Simulation summary

Crystal & Symmetry & System & Method & Remark & Result \\
\hline
pristine Nb(110) & - & ordered monolayer of the thiol C6H6S (R-SH → RS* + ½ H2, R = phenyl) & rev-vdW-DF2 & this kind of calculation missed its lab check; at one density or more, a ring has leant over, and binds through its carbons & surface density that minimises the energy per adsorbed molecule (3.72, 4.34 and 5.21 compared) 3.72 molecules/nm² \\
one Hf atom on a substrate-free 1H-MoTe$_2$ single layer with an isolated Te vacancy in the upper atomic plane of Te & - & relaxed adsorption configuration, approached from below & r2SCAN+rVV10 & this method missed its lab check & out-of-plane position relative to the sheet center plane -1.43 Å \\
CuAl2 & I4/mcm & Mn-F pair (Mn on Cu's site and interstitial F), θ phase structure, 96-site supercell, 4.24 Å apart, sharing no host neighbours, F beside 2 Al & PBEsol on rescaled r2SCAN geometries & not checked against measurements; the functionals find different magnetic states & binding energy E$_b$ (positive values indicate an attractive interaction) -0.091 eV \\
InAl3As4 & P-43m & H on As's site, an ordered alloy & DD-RSH-CAM & - & d$_{NN}$(H–Al) at q = +2 1.73 Å; off-center distance of the H dopant, charge state +2 0.98 Å; d$_{NN}$(H–Al) at q = 0 1.84 Å; off-center distance of the H dopant, charge state 0 1.32 Å; d$_{NN}$(H–Al) at q = -1 1.59 Å; off-center distance of the H dopant, charge state -1 1.14 Å \\
Ta5N6 & P63/mcm & interstitial Ru & PBEsol on r2SCAN geometries & not checked against measurements & heat of solution of Ru from bulk ruthenium 4.11 eV \\
interstitial H near the interface of amorphous Al2O3 on monolayer MoS2 & - & 0.4 Å into the monolayer MoS2 from interface 2, bonded to 1 O at charge +1, bonded to 1 Al at charge -1 & HSE06+D3(BJ) & one site in one model; its depth differs with its charge & spin-only total magnetic moment of the supercell, charge state -1 0.00 μB; nearest-neighbour distance of the H atom (H–Al), q = -1 1.580 Å; q$_{IAO}$(H), charge state -1 -0.26 e \\
diamond cubic elemental silicon & - & beryllium interstitial defect, charge +1, spin 1/2, about D3d symmetry, nucleus: Si with 4 Si at 2.35 to 2.36 Å, 5.92 Å from the atom with the most spin, mean of 2 alike & HSE06 & rough, as it's sensitive to the k-mesh; the isotropic part lacks core polarization & A$_{iso}$(²⁹Si) -5.75 MHz; b(²⁹Si) (A∥ = a + 2b) -0.63 MHz \\
cubic Sc2O3 & Ia-3 & N on O's site next to N on O's site, charge +3, C1 symmetry, local vibrational mode: the only one, mainly a stretch of N-N & PBEsol at r2SCAN's lattice & its lab check passed, but had no case like this & vibrational frequency in the harmonic approximation 1851 cm-1 \\
SiH$_3$CH$_3$ on the Si-terminated (10-12) surface of TaSi$_2$ precovered with 7.9 Br/nm² & - & periodic surface cell of 1.53 square nanometres & r2SCAN+rVV10//rev-vdW-DF2 & the same calculation in rev-vdW-DF2 missed its lab check on clean surfaces; the surface itself rearranges; an adsorbed state may be short-lived; the layer has a lower arrangement that the search missed; may include a further rebuilding of the surface & adsorption energy E$_{ads}$ (negative = bound) -0.27 eV \\
pristine Cu(110) & - & surface Cu atom (bonded to 7 Cu, and to C and Co of the adsorbate; 0.1 Å above the adsorbate-free surface's top heavy atom; one of 3 alike) beside the adsorbed product of the step CoCp(CO)2 → Co(C5H5)(CO)* + CO*, θ = 0.93 nm⁻² & r2SCAN on r2SCAN+rVV10 geometries & the product may have lower forms & initial-state Bader charge of Cu (no core hole) 0.10 e; Bader atomic charge q(Cu) in the core-hole final state, hole charge counted 0.59 e; full span of initial-state Cu 2p3/2 XPS shifts within the set of like atoms (highest − lowest) 0.26 eV \\
β-Si$_3$N$_4$(0001) surface with 6.0 NH$_2$/nm² and 6.0 NH/nm² & - & reaction N-H* + SiBr4 → N-SiBr3* + HBr (first ligand exchange), computational cell spanning 1.50 nm^2 & HSE06-D3(BJ)//r2SCAN+rVV10 & r2SCAN+rVV10 missed its lab check on barriers & forward barrier from the adsorbed state 0.29 eV; energy of the activated complex with the isolated reactants taken as zero -0.29 eV; activation energy of the back reaction from an intermediate 0.47 eV \\
HfZrO4 & Pc & Ti on Hf's site next to Y on Zr's site, polar orthorhombic phase, Hf and Zr in alternate (001) planes, charge -1, atom: Y with 8 O at 2.18 to 3.04 Å, part of the defect & r2SCAN ΔSCF & such values missed their lab check, which had only other elements & Y 3d core-level shift with respect to Y_Hf in the -1 charge state 0.14 eV; initial-state Y 3d binding-energy shift with respect to the Y_Hf defect with charge -1 0.16 eV; Y 3d XPS shift due to final-state effects (referenced to yttrium substituting for hafnium in the -1 charge state) -0.02 eV \\
amorphous SiO2 with 4.1 F per nm² & - & P atom (bonded to 3 O and C) of intact adsorbed BuPO3H2, coverage 0.69 per nm² & PBEsol ΔSCF on r2SCAN+rVV10 geometries & its lab check passed, but had no case like this; one small patch, and a learned potential made the glass; the surface is metastable, as it has a lower form & P 2p3/2 core ionization energy (relative to the vacuum level of the surface with no adsorbate, calibrated using one experimental peak) 140.56 eV \\
4H-carborundum & - & silicon-site magnesium complexed with silicon-site beryllium, 4H polytype, charge -1, spin 1/2, on the hexagonal site of Si and the hexagonal site of Si, about C1 symmetry, nucleus: C with 4 Si at 1.88 to 1.91 Å, 2.89 Å from the atom with the most spin & r2SCAN on HSE06 geometries & may be spin-contaminated & atomic spin population (Voronoi partitioning) 0.085 electrons \\
rutile germanium(IV) oxide & P4$_2$/mnm & oxygen-site nitrogen complexed with oxygen-site fluorine, charge +1, spin 1/2, about C2v symmetry, nucleus: N with 3 Ge at 1.89 to 1.97 Å, part of the defect and with the most spin & HSE06 & - & integrated p spin density inside the atomic PAW sphere 0.591 electrons \\
dissociation of adsorbed CH$_4$ into CH$_3$* and H* on the Al/Rh-terminated (110) surface of RhAl at a CH$_3$ precoverage of 7.9 nm⁻² & - & periodic surface cell of 1.01 square nanometres & optB88-vdW//rev-vdW-DF2 & not checked against measurements & energy of reaction with all species adsorbed separately 1.67 eV \\